compound, space group, functional, mass per unit volume [g/cm³], ⟨dNN⟩ [angstrom], unit cell dimension a [angstrom], b lattice parameter [angstrom], lattice constant c [angstrom], β (conventional cell) [deg]
Zr3PdNi3P4, Pm, DFT-r2SCAN, 6.741, 2.398, 6.375, 3.744, 7.025, 92.32